strontium titanium antimonide (SrTiSb) (I4/mmm)
functional: GGA-PBEsol
frequency of the lowest Γ-point optical mode (negative values denote imaginary frequencies): 80.96 cm-1

intermetallic LaYAgAl (P4mm)
functional: GGA-PBEsol
frequency of the lowest Γ-point optical mode (negative values denote imaginary frequencies): 77.39 cm-1